Compound, Space group, Functional, Mean distance d_avg of the 6 nearest atoms from the La site [angstrom]
LaAlO3 (lanthanum aluminate), P21/m, HSE06, 2.465
ScLaNa2Te4, P2/m, PBEsol, 3.157